First-principles data

[DFT (LDA)] MoReSe4 (space group Cm): mean density of states in a window of roughly ±0.2 eV centred on EF = 0.410 states/eV per atom
[r2SCAN+D3(BJ)] BeSiCTe (space group R3m), sheet, 4 layers: mean density of states in a window of roughly ±0.2 eV centred on EF = 0.165 states/eV per atom
[PBEsol+D3(BJ)] (010) Ge2Na6Zn surface (space group C2/m), t_film = 5.2 Å: mean density of states in a window of roughly ±0.2 eV centred on EF = 0.247 states/eV per atom
[DFT (PBEsol)] Li4NiPdAs4 (space group C2/m): mean density of states in a window of roughly ±0.2 eV centred on EF = 0.196 states/eV per atom
[BLYP] S2Se2SnTi (space group Pm), atomically thin sheet, layer count 2: mean density of states in a window of roughly ±0.2 eV centred on EF = 0.215 states/eV per atom
[DFT (PBEsol)] (010) MoW4 surface (space group Fmmm), t_film = 8.9 Å (remark: doubtful): mean density of states in a window of roughly ±0.2 eV centred on EF = 0.789 states/eV per atom
[DFT (PBE)] (0001) rhombohedral antimony surface (space group R-3m), t_film = 7.4 Å (remark: doubtful): mean density of states in a window of roughly ±0.2 eV centred on EF = 0.087 states/eV per atom
[DFT (PBEsol)] palladium monosilicide (PdSi) (space group Pmmn), (001)-oriented surface, t_film = 5.0 Å: mean density of states in a window of roughly ±0.2 eV centred on EF = 0.421 states/eV per atom
[DFT (PBE)] (100) AlIn6 surface (space group C2/m), t_film = 5.8 Å: mean density of states in a window of roughly ±0.2 eV centred on EF = 0.527 states/eV per atom
[DFT (PBEsol)] (111) Cu3Au-type Pt3Zn surface, t_film = 11.2 Å: mean density of states in a window of roughly ±0.2 eV centred on EF = 0.879 states/eV per atom
[optB88-vdW] (111) δ-titanium hydride surface, t_film = 7.7 Å: mean density of states in a window of roughly ±0.2 eV centred on EF = 0.757 states/eV per atom
[DFT (PBEsol)] Fe6Mn (space group C2/m) (remark: doubtful): mean density of states in a window of roughly ±0.2 eV centred on EF = 1.322 states/eV per atom, spin polarisation of the electronic states near the Fermi level = 5.24 %, largest on-site spin moment = 1.721 μB
[LDA (VWN)] Pd (space group Fm-3m), (111) surface, 4.5 Å film (remark: doubtful): mean density of states in a window of roughly ±0.2 eV centred on EF = 2.284 states/eV per atom
[DFT (PBEsol)] (11-20) RhTi surface (space group R-3m), t_film = 7.3 Å: mean density of states in a window of roughly ±0.2 eV centred on EF = 1.163 states/eV per atom
[DFT (PBEsol)] (100) CoNiSi4 surface (space group C2/m), t_film = 12.3 Å: mean density of states in a window of roughly ±0.2 eV centred on EF = 0.258 states/eV per atom
[optB88-vdW] (110) Al2CuMn surface (space group P4/mmm), t_film = 6.0 Å: mean density of states in a window of roughly ±0.2 eV centred on EF = 0.524 states/eV per atom, spin polarisation of the electronic states near the Fermi level = -43.77 %, largest on-site spin moment = 3.056 μB
[DFT (r2SCAN)] GaZr2 (space group I4/mcm): mean density of states in a window of roughly ±0.2 eV centred on EF = 0.849 states/eV per atom
[AM05] MoGeO4 (space group Cmmm), (010) surface, 10.1 Å film (remark: not the ground state): mean density of states in a window of roughly ±0.2 eV centred on EF = 0.501 states/eV per atom, spin polarisation of the electronic states near the Fermi level = 17.24 %, largest on-site spin moment = 0.931 μB
[DFT (LDA)] (101) NbNiSi surface (space group P42/mmc), t_film = 13.2 Å: mean density of states in a window of roughly ±0.2 eV centred on EF = 0.933 states/eV per atom
[DFT (PBEsol)] CsCl-type AlIr (remark: doubtful): mean density of states in a window of roughly ±0.2 eV centred on EF = 0.236 states/eV per atom
[DFT (LDA)] CGe2Si (space group R3m): mean density of states in a window of roughly ±0.2 eV centred on EF = 0.143 states/eV per atom, mean carrier speed at the Fermi energy = 4.462 10⁵ m/s
[DFT (LDA)] (110) B1 cadmium telluride surface, t_film = 10.7 Å: mean density of states in a window of roughly ±0.2 eV centred on EF = 0.415 states/eV per atom
[DFT (PBEsol)] NiCuSi (space group F-43m), (110) surface, 7.6 Å film: mean density of states in a window of roughly ±0.2 eV centred on EF = 0.438 states/eV per atom
[DFT (PBEsol)] La3Sc, (0001) film, about 8 Å thick: mean density of states in a window of roughly ±0.2 eV centred on EF = 2.002 states/eV per atom
[DFT (PBEsol)] (100) GeSiTi surface (space group Fdd2), t_film = 4.9 Å: mean density of states in a window of roughly ±0.2 eV centred on EF = 0.476 states/eV per atom
[DFT (r2SCAN)] (0001) 4H hexagonal silver surface, t_film = 16.5 Å: mean density of states in a window of roughly ±0.2 eV centred on EF = 0.276 states/eV per atom
[DFT (PBEsol)] indium (In) (space group P63/mmc), (10-10)-oriented surface, t_film = 11.4 Å: mean density of states in a window of roughly ±0.2 eV centred on EF = 0.500 states/eV per atom
[DFT (LDA)] Al4PtZn, (100)-oriented film, approx. thickness 9 Å, Tl instead of the outermost Al: mean density of states in a window of roughly ±0.2 eV centred on EF = 0.458 states/eV per atom
[DFT (LDA)] HfWC, (11-20) film, about 8 Å thick, with Zr for the outermost Hf: mean density of states in a window of roughly ±0.2 eV centred on EF = 0.721 states/eV per atom
[WC] HgMgS2, (110)-oriented film, ≈11-Å-thick layer, film plane {100} in the underlying cubic frame, outermost Hg exchanged for Pb: mean density of states in a window of roughly ±0.2 eV centred on EF = 0.086 states/eV per atom
[DFT (r2SCAN)] (0001) Mn3Sn surface (space group P63/mmc), t_film = 8.5 Å: mean density of states in a window of roughly ±0.2 eV centred on EF = 0.894 states/eV per atom, spin polarisation of the electronic states near the Fermi level = -43.35 %, largest on-site spin moment = 3.599 μB
[RPBE+D3] CuO2Sn (space group P4mm), atomically thin sheet, layer count 2 (remark: doubtful): mean density of states in a window of roughly ±0.2 eV centred on EF = 0.288 states/eV per atom